Calculated properties

Task: estimate the DFT (r2SCAN) result for HfO2:La (Pca2₁, 12.5% cation-site substitution, 3.12% of O sites vacant for charge balance) (polar-phase (001) in-plane lattice, ε∥ = +2%, this phase in its lowest-energy epitaxial orientation, single quasirandom Hf28La4O62 supercell) (remark: not checked against measurements).
Answer: shortest lattice parameter of the pseudocubic cell 5.057 Å, pseudocubic lattice parameter bpc, with apc ≤ bpc ≤ cpc 5.209 Å and maximum pseudocubic lattice parameter 5.395 Å

Task: estimate the DD-PBE0 on HSE06 geometries result for the N_O–F_O complex in ordered Hf0.5Zr0.5O2 (Pc) (polar orthorhombic phase, Hf and Zr in alternate (001) planes, charge -1, spin 1/2, on the O site with 1 Hf and 2 Zr at a mean 2.11 Å and the O site with 2 Hf and 2 Zr at a mean 2.19 Å, about C1 symmetry, nucleus: Zr with 6 O at 2.11 to 2.41 Å and 1 F at 2.17 Å, with the most spin) (remark: hardly checked against measurements for such a metal; the orbital term is left out, and may be large; the isotropic part lacks core polarization).
Answer: anisotropic component (A∥ − A_iso)/2 of the ⁹¹Zr hyperfine tensor -12.7 MHz

Q: What does DFT (r2SCAN) give for an extra Ti atom in amorphous HfSiO4 (charge 0, mean over cells' lowest sites) (remark: this method missed its lab check; a learned potential made the glass)?
A: The d_min(Ti–X), X = any neighbouring atom is 2.16 Å.

Task: estimate the hybrid DFT (HSE06) result for Y_C in diamond (carbon) (charge 0, spin 1/2, about Cs symmetry, nucleus: C with 4 C at 1.50 to 1.59 Å and 1 Y at 2.39 Å, 1.5 Å from the atom with the most spin, mean of 2 alike).
Answer: A_iso(¹³C) -13.1 MHz, b(¹³C) (where A∥ = a + 2b) 1.12 MHz, spin density integrated over the atom's Voronoi cell -0.002 electrons, spin-up minus spin-down s occupation in the atom's PAW sphere -0.002 electrons and p contribution to the site's PAW-sphere spin magnetisation -0.007 electrons